V2TaC2 (R-3m) | r²SCAN | average interband ε₂ between 800 and 2500 nm: 33
RhEu2La (Cmcm) | r²SCAN | La 5d projected DOS at the Fermi level (states/eV per La atom): 0.68 | La 4f projected DOS at the Fermi level (states/eV per La atom): 0.042 | Eu 5d projected DOS at the Fermi level (states/eV per Eu atom): 0.43 | Eu 4f projected DOS at the Fermi level (states/eV per Eu atom): 0.17 | Rh 4d projected DOS at the Fermi level (states/eV per Rh atom): 0.14
MnCu4Se4 (I-42m) | r²SCAN | single-crystal elastic constant C11: 91.4 GPa | single-crystal elastic constant C12: 52.6 GPa | single-crystal elastic constant C13: 55.9 GPa | single-crystal elastic constant C33: 99.6 GPa | single-crystal elastic constant C44: 29.8 GPa | single-crystal elastic constant C66: 33.5 GPa
AlMnFrF6 (Imma) | HSE06 | magnitude of the largest Mn magnetic moment within atomic spheres: 4.24 μB
SnZrIr2 (P6_3/mmc) | r²SCAN | volume-normalised absorption cross-section of a small spherical particle in water over 400–700 nm: 9.0 μm²/μm³ | volume-normalised absorption cross-section of a small spherical particle in water over 700–1350 nm: 6.9 μm²/μm³
Pt2CeCaAs2 (P-3m1) | r²SCAN | reflection dip wavelength λ_dip: 440 nm | reflectivity at the dip: 33 %
HoNiP (P63/mmc) | r²SCAN | single-crystal elastic constant C11: 260 GPa | single-crystal elastic constant C12: 110 GPa | single-crystal elastic constant C13: 91.9 GPa | single-crystal elastic constant C33: 162 GPa | single-crystal elastic constant C44: 74.4 GPa
Na4PaF10 (P4/m) | HSE06 | calculated Eg: 3.89 eV